CuGa2Sc3 in P-3m1, #164 | r²SCAN | bulk modulus 89 GPa
Ca3Ni2O7 in Cmc2_1, #36 | r²SCAN | bulk modulus 155 GPa
FeGeTa4 in P4/mcc, #124 | r²SCAN | bulk modulus 213 GPa
Ca8Mo15O32Se in P1 | r²SCAN+U | bulk modulus 103 GPa
ordered ZnSn0.5Si0.5As2 in I-4, #82 | r²SCAN | bulk modulus 69 GPa
Mg4Te3Se in Pmm2 | r²SCAN+rVV10 | bulk modulus 41 GPa
CaO4Te in Pbcn, #60 | r²SCAN | bulk modulus 95 GPa
Mg2PtSn in P63/mmc | r²SCAN | bulk modulus 94 GPa
OsTa4 in I4/m, #87 | r²SCAN | bulk modulus 242 GPa
LaMgPdSi2 in I-4m2 | r²SCAN | bulk modulus 98 GPa
Al4Mo2Sc in I4/mmm, #139 | r²SCAN | bulk modulus 146 GPa
schafarzikite-type NiO4Sb2 | r²SCAN+U | bulk modulus 65 GPa
GeNi2 in Pnma, #62 | r²SCAN | bulk modulus 185 GPa
In7AlP8 in F-43m | r²SCAN+rVV10 | bulk modulus 73 GPa
LiN3Si2 in Cmc2_1, #36 | r²SCAN | bulk modulus 169 GPa
Ti2Sn in P63/mmc | PBEsol | bulk modulus 125 GPa
SrPo in Fm-3m | r²SCAN | bulk modulus 31 GPa
Hf4IrRh5 in Cmmm, #65 | r²SCAN | bulk modulus 197 GPa
Na2O2Pd in Immm, #71 | r²SCAN | bulk modulus 76 GPa
YNi47Cu16 in I4/mmm | r²SCAN | bulk modulus 196 GPa
Ti3W13 in Amm2, #38 | r²SCAN | bulk modulus 272 GPa
Ba5InIr4O18 in P1, #1 | r²SCAN | bulk modulus 48 GPa
AlGeTa4 in I422, #97 | r²SCAN | bulk modulus 204 GPa
InKSb4 in Pnma, #62 | r²SCAN+rVV10 | bulk modulus 24 GPa